Computed values

Crystal  Symmetry  Theory  Result
Co$_4$CN$_5$  P-4m2  r²SCAN  formation energy 0.1 eV per atom
Na2Mn(SO4)2·2H2O  P21/c  a test of r2SCAN+U's magnetic order (no splitting calculated)  mean altermagnetic spin-splitting energy calculated with the HSE06 hybrid functional 0.000 eV
Sn$_5$OsRu$_8$ReTa$_3$Lu$_2$  P1  r²SCAN  formation energy -0.4 eV per atom
TaTiO$_3$  C2  r2SCAN+U  atomic volume 11 Å3/atom